Computed values

formula & theory & remark & reaction energy (electronic) [eV] & free energy change of the reaction at 200 °C, 1 bar of each gas [eV] & free energy change of the reaction at 300 °C, 1 bar of each gas [eV] & free energy change of the reaction at 400 °C, 1 bar of each gas [eV] \\
\hline
the reaction WO2Cl2(g) + 3/8 (CH3)2NNH2(g) → W(s) + 3/4 CO2(g) + 3/8 N2(g) + 2 HCl(g) + 1/2 H2O(g) & r²SCAN+rVV10//rev-vdW-DF2 & this method missed its lab check, putting depositions too far uphill & 1.64 & 0.04 & -0.25 & -0.54 \\
the reaction Ti(N(CH3)2)3Cp(g) + 2 SiH2Cl2(g) → TiSi2(s) + CpH(g) + 3 CH3NCH2(g) + H2(g) + 4 HCl(g) & RPBE//rev-vdW-DF2 & this method missed its lab check, putting depositions too far uphill & 5.91 & 1.34 & 0.51 & -0.33 \\